Calculated properties

Q: What does PET-OMAD-S (machine-learned potential) give for a neutral native nitrogen interstitial in ordered Hf$_{1.5}$Ti$_{1.5}$N$_{2}$ [#155] (40-atom supercell, elemental reference states)?
A: The formation energy E$_{f}$ is -2.98 eV.

Q: What does GGA-PBEsol give for PtCo$_{2}$Fe [#47]?
A: The volume is 12.0 Å³ per atom.

Task: estimate the GGA-PBEsol result for the cesium strontium bromide(001) surface [#62] (t$_{film}$ = 12.1 Å).
Answer: average nearest-neighbour interatomic distance 3.079 Å, z$_{max}$ − z$_{min}$ of the slab's atomic positions 10.90 Å and shortest interatomic distance 2.883 Å

Q: What does DFT-LDA give for a two-dimensional structure of ordered BiSbSe$_{0.5}$S$_{0.5}$Te$_{2}$ [#8] (2 ML) (remark: doubtful)?
A: The electron affinity (EA) is 5.49 eV.